According to r2SCAN+rVV10, the reaction O-H* + SiH2I2 → O-SiHI2* + H2 at a full inhibitor layer of (dimethylamino)trimethylsilane (bound by SiMe3(NMe2) + H* → SiC3H9* + C2H7N; 2.8 per nm²) on amorphous SiO$_2$ with 4.1 OH/nm² (simulation cell cross-section 1.45 nm²) (remark: not checked against measurements; one patch of a glass that a learned potential made; the slab has a lower form) has an energy of the transition state with respect to the separated reactants of 1.81 eV, a surface reaction barrier starting from the adsorbed state of 2.23 eV, a ΔE$_{TS}$, inhibited minus uninhibited surface, each at its best site of 1.19 eV, a reaction energy before product desorption, relative to the separated reactants of -0.43 eV and a reaction energy to the fully separated products, referenced to the separated reactants of -0.43 eV.
At the rev-vdW-DF2//r2SCAN+rVV10 level, the reaction MoCp2H2 → C10H11Mo* + H* (by C-H scission; MoCp2H2 = bis(cyclopentadienyl)dihydridomolybdenum) at a full inhibitor layer of butanethiol (bound by BuSH → C4H9S* + ½ H2; 6.1 per nm²), less one molecule per cell, on W (110), bare (simulation cell cross-section 1.48 nm²) (remark: not checked against measurements; an unconfirmed saddle; the inhibitors move aside, over an unknown barrier; the reference layer relaxed to a lower form) shows an energy of the transition state with respect to the separated reactants of 0.83 eV and a surface reaction barrier starting from the adsorbed state of 1.29 eV.
At the optB88-vdW//r2SCAN+rVV10 level, the reaction [C4H9S]* + HfCp(OMe)3 → OMe* + [C4H9S]Hf(C5H5)(OMe)2 (HfCp(OMe)3 = (cyclopentadienyl)trimethoxohafnium) at a full inhibitor layer of butanethiol (bound by BuSH → C4H9S* + ½ H2; 6.1 per nm²) on Cu (111), bare (simulation cell cross-section 1.48 nm²) (remark: not checked against measurements; a surface atom is drawn up, over an unknown barrier; an inhibitor lifts off the surface, over an unknown barrier; from a constrained structure, not a true saddle) shows an energy of the transition state with respect to the separated reactants of 2.75 eV and a surface reaction barrier starting from the adsorbed state of 3.37 eV.
According to HSE06-D3(BJ)//r2SCAN+rVV10, the reaction [C6H4N3]* + HfCp(NMe2)3 → NMe2* + [C6H4N3]Hf(C5H5)(NMe2)2* (HfCp(NMe2)3 = (cyclopentadienyl)tris(dimethylamido)hafnium) at a full inhibitor layer of benzotriazole (bound by benzotriazole + OH* → C6H4N3* + H2O; 4.2 per nm²) on amorphous HfO$_2$ with 6.7 OH/nm² (simulation cell cross-section 1.19 nm²) (remark: not checked against measurements; a higher saddle may lie on the way; from a constrained structure, not a true saddle; one patch of a glass that a learned potential made) has an energy of the transition state with respect to the separated reactants of 2.13 eV and a surface reaction barrier starting from the adsorbed state of 3.09 eV.
At the rev-vdW-DF2//r2SCAN+rVV10 level, the reaction MoCl5 → MoCl4* + Cl* at a full inhibitor layer of phenylphosphonic acid (bound by PhPO3H2 → PC6H6O3* + ½ H2; 2.0 per nm²) on Mo (110), bare (simulation cell cross-section 1.54 nm²) (remark: not checked against measurements; from a constrained structure, not a true saddle; the inhibitors move aside, over an unknown barrier) shows an energy of the transition state with respect to the separated reactants of -0.95 eV.
According to optB88-vdW//r2SCAN+rVV10, the reaction Ru(cymene)(chd) → Ru(chd)* + cymene* (Ru(cymene)(chd) = (1,3-cyclohexadiene)(p-cymene)ruthenium) at a full inhibitor layer of aniline (bound by aniline → C6H6N* + ½ H2; 4.5 per nm²) on bare (100) face of TiN (simulation cell cross-section 1.78 nm²) (remark: not checked against measurements; a surface atom is drawn up, over an unknown barrier; from a constrained structure, not a true saddle; its electronic state is in doubt) has an energy of the transition state with respect to the separated reactants of 5.11 eV, a surface reaction barrier starting from the adsorbed state of 5.94 eV and a ΔE$_{TS}$, inhibited minus uninhibited surface, each at its best site of 5.49 eV.
According to rev-vdW-DF2//r2SCAN+rVV10, the reaction Hf(NMe2)4 → Hf(NMe2)3* + NMe2* (Hf(NMe2)4 = tetrakis(dimethylamido)hafnium) at a full inhibitor layer of aniline (bound by aniline → C6H6N* + H*; 3.6 per nm²) on bare CoSi$_2$(111) slab with a Si-Co-Si top trilayer (simulation cell cross-section 1.10 nm²) (remark: not checked against measurements; a surface atom is drawn up, over an unknown barrier; from a constrained structure, not a true saddle) has an energy of the transition state with respect to the separated reactants of 3.14 eV, a surface reaction barrier starting from the adsorbed state of 3.79 eV and a ΔE$_{TS}$, inhibited minus uninhibited surface, each at its best site of 5.74 eV.
At the r2SCAN+rVV10 level, the reaction Ru(EtCp)2 → C14H17Ru* + H* (by C-H scission; Ru(EtCp)2 = bis(ethylcyclopentadienyl)ruthenium) at a full inhibitor layer of butylsilane (bound by SiH3(nBu) → SiC4H10* + H2; 6.3 per nm²), less one molecule per cell, on bare Ru(0001) (1.57 nm² cell) (remark: not checked against measurements; from a constrained structure, not a true saddle; the reference layer relaxed to a lower form) shows an energy of the transition state with respect to the separated reactants of 4.21 eV, a surface reaction barrier starting from the adsorbed state of 4.86 eV and a ΔE$_{TS}$, inhibited minus uninhibited surface, each at its best site of 6.51 eV.
At the r2SCAN+rVV10 level, the reaction O-H* + Hf(NMe2)4 → O-Hf(NMe2)3* + HNMe2 (Hf(NMe2)4 = tetrakis(dimethylamido)hafnium) at a full inhibitor layer of butylphosphonic acid (bound by BuPO3H2 + OH* → PC4H10O3* + H2O; 1.4 per nm²), less one molecule per cell, on W native oxide, modeled as a-WO$_3$ with 4.1 OH/nm² (simulation cell cross-section 1.46 nm²) (remark: not checked against measurements; from a constrained structure, not a true saddle; may be too low, as electrons probably enter the slab's coarsely sampled conduction band; one patch of a glass that a learned potential made; the true top may be higher) shows an energy of the transition state with respect to the separated reactants of -0.92 eV and a ΔE$_{TS}$, inhibited minus uninhibited surface, each at its best site of 0.48 eV.
According to optB88-vdW//r2SCAN+rVV10, the reaction O-H* + Ru(EtCp)2 → O-Ru(EtCp)* + EtCpH (Ru(EtCp)2 = bis(ethylcyclopentadienyl)ruthenium) at a full inhibitor layer of butanethiol (bound by BuSH + OH* → C4H9S* + H2O; 5.8 per nm²) on OH-terminated hexagonal La$_2$O$_3$(0001) at a coverage of 10.0 OH nm⁻² (simulation cell cross-section 1.20 nm²) (remark: not checked against measurements; from a constrained structure, not a true saddle; the slab has a lower form; the surface has many forms, and lower ones may exist) has an energy of the transition state with respect to the separated reactants of 11.97 eV and a ΔE$_{TS}$, inhibited minus uninhibited surface, each at its best site of 10.89 eV.